Calculated properties

* Ni3Cu2Ge2 in No. 166: HSE12s near-Fermi-level density of states (DOS, window half-width ≈ 0.2 eV) 0.317 states/eV per atom
* Ni5Pd2Fe in No. 139, (100) face, 3.6-Å-thick slab: HSE12s near-Fermi-level density of states (DOS, window half-width ≈ 0.2 eV) 0.243 states/eV per atom, spin polarisation near the Fermi level -14.88 %, largest atomic spin magnetic moment 3.449 μB